Calculated properties

| formula | symmetry | method | result |
|---|---|---|---|
| Na1 Sb1 Se1 Te1 | #160 | DFT-HSE06 | electron effective mass 0.17 m0 |
| Ni3CuAl4 | Pmmm | PET-OMat-S (machine-learned potential) | shear modulus (VRH average) 66.93 GPa; Young's modulus (Voigt–Reuss–Hill average) 174.4 GPa; Poisson's ratio (Hill) 0.303; polycrystalline longitudinal sound velocity 6.346 km/s; polycrystalline transverse sound velocity 3.375 km/s; Debye temperature ΘD from the average sound velocity 486.7 K |